{"formula": "Pb3MgS4", "sg": "No. 12", "xc": "r2SCAN", "remark": "without LO-TO splitting", "highest phonon wavenumber at q = 0 (without LO–TO splitting) [cm⁻¹]": 261}
{"formula": "CuNb3", "sg": "No. 65", "xc": "rev-vdW-DF2", "volume per atom [Å^3/atom]": 16.6}